compound; case; method; remark; result
fivefold-coordinated site on the α-AlF₃ (01-12) surface; reaction Al* + 3 F* + HBr(g) → Al vacancy + AlF2Br(g) + HF(g) at a top Al atom (originally bonded to 5 F), 1.92 nm² cell; HSE06-D3(BJ)//r2SCAN+rVV10; r2SCAN+rVV10 missed its lab check on which materials etch; total reaction energy per atom removed 5.37 eV
SiO₂(101) (α-cristobalite, single SiOH: 4.9 nm⁻²); "C atom (in a molecule with no bond to the surface; bonded to N and 2 C; C-N 1.37 Å, C-C 1.40 to 1.41 Å) of intact adsorbed benzotriazole, coverage 0.61 per nm²"; PBEsol ΔSCF on r2SCAN+rVV10 geometries; its lab check passed, but had no case like this; C 1s XPS peak position on a binding-energy scale zeroed at the adsorbate-free surface's vacuum level and calibrated with one measured line 291.42 eV
Si₀.₇₅Ge₀.₂₅ (001) 2x1, clean, fully strained to Si, in-plane strain −1.0%; reaction B (adatom) + Si (top layer) → B (top layer) + Si (adatom) (an adatom's exchange into the top layer), 2.36 nm² cell; r2SCAN+rVV10; one random arrangement of the alloy; lower bound on the imaginary frequency of the transition state 208 cm⁻¹
amorphous InGaZnO4; "O atom (bonded to 1 In, 1 Ga and 2 Zn; to 1 Ga and 2 Zn without the defect; 3.64 Å from the defect) at an O vacancy holding one H (charge -1; as H on metal; the missing O was bonded to 3 In and 1 Zn; nearest metals Zn at 1.7 Å, In at 2.0 Å, In at 2.3 Å, In at 2.3 Å and Zn at 3.0 Å)"; HSE06 on r2SCAN geometries; "such values missed their lab check; a learned potential made the glass; it may ionize in a larger cell; metals trap two of the electrons, and in HSE06 such forms are almost never as stable as charge +1; the sign means little, as η is near 1"; nuclear quadrupole coupling constant C_Q of ¹⁷O -1.45 MHz